Task: estimate the harmonic transition-state theory on r2SCAN+rVV10//rev-vdW-DF2 result for the reaction NbCp(CO)4* → Nb(cyclo[CCHCHCHCH])(CO)4* + H* on Si-terminated NbSi2(10-12) precovered with 15.6 Nb per nm² (in-plane cell area 2.05 nm²) (remark: the same calculation in rev-vdW-DF2 missed its lab check on clean surfaces' barriers; the surface itself rearranges; it may split as it lands; the barrier may be too high, as the path starts above the reactants' lowest state; may be too fast, as any rise to the separated fragments isn't counted).
Answer: log10(k_f/s⁻¹) at 200 °C -9.0, log10(k_f/s⁻¹) at 300 °C -5.0 and log10(k_f/s⁻¹) at 400 °C -2.2

Task: estimate the HISS result for the point defect Vac(O) in β-Ga2O3 [C2/m, No. 12] (O site, CN = 3 (Ga), d_avg = 1.91 Å, M = 1 μB (q = +1), 0 μB (q = 0), metastable at q = 0) (remark: one charge is never the lowest (negative U)).
Answer: mass-weighted atomic displacement between the relaxed +1 and 0 charge states 4.04 amu^½ Å and maximum atomic displacement between charge states +1 and 0 0.33 Å

Task: estimate the DD-RSH-CAM result for the point defect Y(Dy) in cubic Dy2O3 (8a site, CN = 6 (O), d_avg = 2.28 Å) (remark: this charge state isn't settled).
Answer: distance between Y and its nearest neighbor O in the +2 charge state 2.13 Å, off-centre displacement of the Y atom at charge +2 0.33 Å, distance between Y and its nearest neighbor O in the +1 charge state 2.17 Å, off-centre displacement of the Y atom at charge +1 0.12 Å, distance between Y and its nearest neighbor O in the 0 charge state 2.25 Å and off-centre displacement of the Y atom at charge 0 0.00 Å

Task: estimate the r²SCAN result for an O atom (bonded to 2 In and 1 Ga; 2.98 Å from the defect) at an O vacancy holding one H (charge -1; as H on metal; the missing O was bonded to 3 In and 1 Zn; nearest metals Zn at 1.8 Å, In at 2.2 Å, In at 2.7 Å, In at 2.8 Å and In at 3.4 Å) in amorphous In-Ga-Zn oxide (In:Ga:Zn = 2:1:1) (remark: such values missed their lab check; a learned potential made the glass; it may ionize in a larger cell; metals trap two of the electrons, and in HSE06 such forms are almost never as stable as charge +1).
Answer: oxygen-17 quadrupolar coupling C_Q 4.87 MHz and η_Q 0.09

Q: What does ωB97M-V/SMD//B3LYP-D4 give for the breaking of the Si–O bond by an aqueous OH⁻ ion in a Si(OSiH3)2(NH2)-OSiH3 cluster representing silicon oxynitride (3 extra explicit H2O, [etchant] = 1 M, associative pathway) (remark: this method missed its lab check; the change with temperature is unreliable)?
A: The activation free energy at 80 °C (largest rise from the reactants or any earlier minimum) is 56.9 kJ mol⁻¹ and the log10 of the pseudo-first-order Eyring rate constant per bond in s⁻¹ at 80 °C and 1 mol/L etchant is 4.5.

Task: estimate the optB88-vdW on rev-vdW-DF2 geometries result for an ordered monolayer of the thiol C2H6S (R-SH → RS* + ½ H2, R = ethyl) on clean Cu(100) (molecular coverage 3.94 nm⁻², 1 per periodic cell) (remark: not checked against measurements; without the metal adatoms that real thiolates bind).
Answer: per-molecule reaction energy ΔE_r (from the uncoated surface and gaseous reactant, ΔE_r < 0 favorable) -1.56 eV

Q: What does transition-state theory with Eckart tunneling on ωB97M-V//ωB97X-D3(BJ) give for the gas-phase reaction Si(CH3)2(N(CH3)2)2 + cyclo[NHSiH2NHSiH2] → Si(CH3)2(N(CH3)2)(cyclo[NSiH2NHSiH2]) + HN(CH3)2 (second reactant: a molecular model of a silazane ring of two Si; surface modeled: silicon nitride) (remark: not checked against measurements; a structure keeps a stray imaginary mode)?
A: The log10 of the reaction efficiency k/k_coll at 100 °C in the high-pressure limit is -22.7, the log10 of the reaction efficiency k/k_coll at 200 °C in the high-pressure limit is -19.3, the log10 of the reaction efficiency k/k_coll at 300 °C in the high-pressure limit is -17.1 and the log10 of the reaction efficiency k/k_coll at 400 °C in the high-pressure limit is -15.6.

Q: What does HSE give for Ag on Mo's site in free-standing monolayer 2H-MoS2 (remark: such values missed their lab check)?
A: The donor level (+/0) above E_v is 0.49 eV, the donor level (+/0) below E_c is 1.73 eV, the CTL (+1/0) w.r.t. vacuum is -5.88 eV, the acceptor level (0/-) above E_v is 1.48 eV, the acceptor level (0/-) below E_c is 0.74 eV and the CTL (0/-1) w.r.t. vacuum is -4.90 eV.

Task: estimate the HSE result for As on Si's site next to interstitial C in 4H-SiC [P63mc] (4H polytype, charge 0, spin 1/2, on the hexagonal site of Si, about Cs symmetry).
Answer: net unpaired spin on all arsenic atoms combined 0.02 electrons, net unpaired spin on all carbon atoms combined 0.83 electrons and net unpaired spin on all silicon atoms combined 0.16 electrons

Q: What does PBEsol on r2SCAN+rVV10 geometries give for an isolated slab with 3 metal-atom layers built from bulk P21/c ZrO2 in the (100) orientation (without adsorbed species) (remark: not checked against measurements)?
A: The surface energy (mean of both faces) is 2.0 J/m2, the ΔE vs. bulk monoclinic (P21/c) is 1143.3 meV per cation and the absolute vacuum-level difference between the two surfaces is 1.09 eV.

Q: What does harmonic transition-state theory on r2SCAN+rVV10//rev-vdW-DF2 give for the reaction SiCl2I2* → SiClI2* + Cl* on Ni-terminated δ-Ni2Si(100) (axes b < a < c) (remark: the same calculation in rev-vdW-DF2 missed its lab check on barriers; the saddle is mainly another motion than the bond's breaking)?
A: The log10(k_f/s⁻¹) at 200 °C is 8.8, the log10(k_f/s⁻¹) at 300 °C is 9.5, the log10(k_f/s⁻¹) at 400 °C is 10.0 and the log10 of the reaction probability per gas-surface collision at 300 °C is 0.0.

Task: estimate the PBE0-D3(BJ)//ωB97X-D3(BJ) result for the gas-phase dissociative ionization e⁻ + SnMe2(NMe2) → SnMe2⁺ + NMe2 + 2 e⁻ (remark: not checked against measurements).
Answer: reaction threshold energy from thermochemistry at 0 K 9.13 eV